Calculated properties

* the gas-phase reaction Te(tBu)2 → Te(tBu) + tBu: PBE0-D3(BJ) Te-C bond length to the leaving ligand in the reactant 2.193 Å, sum of Wiberg-Mayer bond orders to the leaving ligand 0.91, k_rel (relaxed force constant) of the bond undergoing dissociation 172 N/m, QTAIM charge of the leaving ligand in the reactant -0.15 e, D_e to unrelaxed fragments 247 kJ/mol
* gas-phase reaction Te(vinyl)Cl → TeCl + vinyl: PBE0-D3(BJ) Te-C bond length to the leaving ligand in the reactant 2.083 Å, sum of Wiberg-Mayer bond orders to the leaving ligand 1.01, k_rel (relaxed force constant) of the bond undergoing dissociation 236 N/m, QTAIM charge of the leaving ligand in the reactant -0.27 e, D_e to unrelaxed fragments 301 kJ/mol
* the gas-phase reaction TeEt2 → TeEt + Et: PBE0-D3(BJ) Te-C bond length to the leaving ligand in the reactant 2.150 Å, sum of Wiberg-Mayer bond orders to the leaving ligand 0.97, k_rel (relaxed force constant) of the bond undergoing dissociation 205 N/m, QTAIM charge of the leaving ligand in the reactant -0.19 e, D_e to unrelaxed fragments 274 kJ/mol
* gas-phase reaction TeMe(iPr) → TeMe + iPr: PBE0-D3(BJ) Te-C bond length to the leaving ligand in the reactant 2.165 Å, sum of Wiberg-Mayer bond orders to the leaving ligand 0.94, k_rel (relaxed force constant) of the bond undergoing dissociation 193 N/m, QTAIM charge of the leaving ligand in the reactant -0.17 e, D_e to unrelaxed fragments 261 kJ/mol
* gas-phase reaction TeEtCl → TeCl + Et: PBE0-D3(BJ) Te-C bond length to the leaving ligand in the reactant 2.140 Å, sum of Wiberg-Mayer bond orders to the leaving ligand 0.97, k_rel (relaxed force constant) of the bond undergoing dissociation 203 N/m, QTAIM charge of the leaving ligand in the reactant -0.14 e, D_e to unrelaxed fragments 273 kJ/mol